| Compound | Case | Theory | Remark | Result |
|---|---|---|---|---|
| interstitial O impurity at a Σ17 asymmetric high-angle grain boundary in bcc Mo (61.9°, (1 5̄ 5)/(7̄ 1̄ 1)) | site ranked 7 of 60 from the most stable by a learned potential, 0.71 solute atoms per nm² | PBEsol + Landauer transport | the same calculation in r2SCAN missed its lab check on pure metals' clean boundaries; the solute changed the boundary's structure | specific resistance added to the clean boundary's 0.082 fΩ m²; specific resistance 0.981 fΩ m²; mean electron reflection probability (incident from the (1 -5 5) grain) 53.8 %; mean electron reflection probability (incident from the (-7 -1 1) grain) 56.1 %; Landauer conductance per area 0.5603 ×10¹⁵ S/m² |
| C at the Σ7 (111) twist grain boundary in fcc Cu | interstitial, 0.86 solute atoms per nm² | r2SCAN + Landauer transport | this method missed its lab check on pure metals' clean boundaries; the solute changed the boundary's structure; may not be converged | specific resistance added to the clean boundary's 0.068 fΩ m²; specific resistance 0.172 fΩ m²; mean electron reflection probability 16.1 %; Landauer conductance per area 0.9368 ×10¹⁵ S/m² |
| F atom occupying a grain-boundary interstice in hcp Ru, asymmetric 70° boundary, (10 6̄ 4̄ 1)/(8 6̄ 2̄ 9̄) | site ranked 2 of 79 from the most stable by a learned potential, 0.99 solute atoms per nm² | r2SCAN + Landauer transport | this method missed its lab check on pure metals' clean boundaries | specific resistance added to the clean boundary's 0.145 fΩ m²; specific resistance 0.905 fΩ m²; mean electron reflection probability (incident from the (10 -6 -4 1) grain) 56.2 %; mean electron reflection probability (incident from the (8 -6 -2 -9) grain) 61.4 %; Landauer conductance per area 0.6499 ×10¹⁵ S/m² |